Computed values

formula  symmetry  theory  reflectance (450 nm) [%]  reflectance (550 nm) [%]  reflectance (633 nm) [%]  reflectance (650 nm) [%]
CrHfN2  R-3m  DFT (r2SCAN)  22  30  22  21